Calculated properties

Task: estimate the ωB97X-D3(BJ) result for AlHCl2 + SiH4 → AlH2Cl + SiH3Cl (gas-phase ligand exchange).
Answer: bond length r(Al–Cl) (reactant 1, reacting bond) 2.08 Å, Al–Cl Mayer bond order in the first reactant (reacting bond) 1.23, net charge on the Al atom in reactant 1 by Hirshfeld partitioning 0.54 e, bond distance d(Si–H) (reactant 2, reacting bond) 1.48 Å, Mayer bond order of the second reactant's reacting silicon–hydrogen bond 0.96 and Si Hirshfeld charge (reactant 2) 0.29 e

Task: estimate the ωB97X-D3(BJ) result for an intermediate formed when NiCl2 undergoes gas-phase ligand exchange with Al(C2H5)3 to yield Ni(C2H5)Cl and Al(C2H5)2Cl (spin multiplicity 3, containing both old and new bonds).
Answer: r(Al–Cl) for the bond made in the reaction 2.24 Å and MBO of the Al–Cl bond that forms in the reaction 0.78

Q: What does ωB97X-D3(BJ) give for an intermediate formed when Ti(CH3)2Cl2 undergoes gas-phase ligand exchange with Al(CH3)3 to yield Ti(CH3)3Cl and Al(CH3)2Cl (spin singlet, original and newly formed bonds coexisting)?
A: The r(Al–Cl) for the bond made in the reaction is 2.27 Å and the MBO of the Al–Cl bond that forms in the reaction is 0.62.

Q: What does ωB97X-D3(BJ) give for the reactant adduct in the vapor-phase ligand-exchange step Sc(CH3)2Cl + Al(CH3)3 → Sc(CH3)3 + Al(CH3)2Cl (spin multiplicity 1)?
A: The r(Al–Cl) for the bond made in the reaction is 4.60 Å and the MBO of the Al–Cl bond that forms in the reaction is 0.00.